MoNbB₄ (No. 71)
functional: optB88-vdW
electronic DOS in a window of about ±0.4 eV centered on the Fermi energy: 0.418 states/eV per atom
NbB₂–MoB₂ mixing energy (P6/mmm endmembers as reference): -1.193 meV per atom

MoPb2 (P6222), (0001) surface, 7.6 Å film
functional: DFT (PBEsol)
computed band gap: 0.0 eV

ScTlCaN₂ (No. 160), (112̄0) surface, 3.4 Å film
functional: PET-OMAD-S (machine-learned potential)
surface formation energy: 1.1 J/m²

GeSiO₄ (No. 20)
functional: DFT (r2SCAN)
formation energy per atom: -2.4 eV/atom

silicon dioxide (SiO₂) (No. 33), (010) surface, 7.0 Å film
functional: MACE-MPA-0+D3(BJ) (machine-learned potential)
surface formation energy: 2.0 J/m²
observed: SiO2 (phase not stated): mean surface energy 0.287 J/m²

InLiRbCsCl₆ (No. 160)
functional: DFT (PBEsol)
electron effective mass: 0.70 m₀

3C-aluminum nitride, (110) surface, 7.7 Å film
functional: PBE+D3(BJ)
ionization energy: 5.4 eV
observed: AlN (P63mc): ionisation energy 9.5 eV (air-exposed epitaxial film, unchanged after sputter and anneal, synchrotron ARUPS)

Sn₂Zn₄SiGeN₈ (No. 1)
functional: PBE+D3(BJ)
V/N: 12 Å³ per atom